Computed values

Ti₂TeSe₆ (No. 12) / r²SCAN+rVV10 / theoretical least direct gap 0.29 eV / theoretical band gap with spin-orbit coupling 0.00 eV
Fr₃Pu₂Cl₈ (No. 2) / DFT-HSE06 / theoretical least direct gap 0.58 eV
Ba₅Pt₂GaO₁₁ (No. 62) / DFT-HSE06 / theoretical least direct gap 0.76 eV
cesium selenocyanate (No. 62) / DFT-HSE06 / theoretical least direct gap 4.93 eV / theoretical band gap with spin-orbit coupling 4.92 eV
gallogermanate bromide sodalite (Na₄Ga₃Ge₃O₁₂Br) / DFT-HSE06 / theoretical least direct gap 4.95 eV / theoretical band gap with spin-orbit coupling 4.81 eV / theoretical least direct gap with spin-orbit coupling 4.81 eV
TlSeS (No. 5) / r²SCAN+rVV10 / theoretical least direct gap 1.29 eV / theoretical band gap with spin-orbit coupling 0.91 eV
TlMgUCl₆ (No. 163) / DFT-HSE06 / theoretical least direct gap 3.10 eV
Cs2Cd3F8 (C2/m) / DFT-HSE06 / theoretical least direct gap 5.98 eV / theoretical band gap with spin-orbit coupling 5.80 eV
NaPd₂S₃ (No. 164) / DFT-r2SCAN / theoretical least direct gap 0.99 eV
barium bismuthate (No. 146) / DFT-HSE06 / theoretical least direct gap 2.85 eV / theoretical band gap with spin-orbit coupling 2.74 eV / theoretical least direct gap with spin-orbit coupling 2.81 eV
molybdenum dioxide (No. 160) / DFT-HSE06 / theoretical least direct gap 2.23 eV / theoretical band gap with spin-orbit coupling 1.10 eV
CaReO₄I (No. 12) / DFT-HSE06 / theoretical least direct gap 2.78 eV / theoretical band gap with spin-orbit coupling 2.52 eV / theoretical least direct gap with spin-orbit coupling 2.57 eV
Bi₂NiSnO₆ (No. 14) / r²SCAN+U / theoretical least direct gap 3.12 eV / theoretical band gap with spin-orbit coupling 2.69 eV
cubic perovskite cesium manganese fluoride / DFT-HSE06 / theoretical least direct gap 6.14 eV
C₂H₂Cl₂N₂PbS₂ (No. 19) / DFT-HSE06 / theoretical least direct gap 3.81 eV / theoretical band gap with spin-orbit coupling 3.46 eV / theoretical least direct gap with spin-orbit coupling 3.52 eV
Mg2NF (R-3m) / DFT-HSE06 / theoretical least direct gap 2.04 eV / theoretical band gap with spin-orbit coupling 2.03 eV